{"formula": "ordered Sn₀.₅Si₀.₅O₂", "sg": "No. 7", "case": "neutral missing oxygen atom (v_O) (site 2 of 4), 24-atom cell, from the pure elements", "xc": "PBEsol", "formation energy E_f [eV]": 4.92}
{"formula": "LiYGa4", "sg": "P-6m2", "case": "(11-20) surface, 4.4 Å film", "xc": "SevenNet-0 (machine-learned potential)", "E_surf [J/m^2]": 0.79}
{"formula": "AlInNSb(112̄0) surface", "sg": "No. 160", "case": "7.9 Å film", "xc": "PET-OMAD-S (machine-learned potential)", "E_surf [J/m^2]": 0.33}
{"formula": "Al2SeS", "case": "neutral S vacancy in a sheet, 36-atom cell, from the pure elements", "xc": "SevenNet-0 (machine-learned potential)", "formation energy E_f [eV]": 2.61}
{"formula": "BaNCSCl(010) surface", "sg": "No. 11", "case": "7.0 Å film", "xc": "r2SCAN", "E_surf [J/m^2]": 0.34}
{"formula": "MoWSe₃Te", "sg": "No. 12", "xc": "HSE06", "calculated band gap [eV]": 1.18}
{"formula": "ordered Cd₀.₅Zn₀.₅O", "sg": "No. 160", "case": "chlorine on the oxygen site (Cl_O) (next to 3 Cd and 1 Zn), 1 in 14", "xc": "SevenNet-0 (machine-learned potential)", "ΔE_sub [eV]": 1.06}
{"formula": "L12 Pt₃V(111) surface", "case": "9.1 Å film", "xc": "PBEsol", "remark": "doubtful: it includes the strain energy of another functional's geometry", "E_surf [J/m^2]": 2.27}